First-principles data

formula	symmetry	functional	remark	enthalpy of mixing ΔH_mix from the Im-3m end members LiCa4B3N6 and LiMg4B3N6 [meV/atom]
B3 Ca2 Li1 Mg2 N6	Fmmm, No. 69	rev-vdW-DF2	doubtful: it includes the strain energy of another functional's geometry	-16.46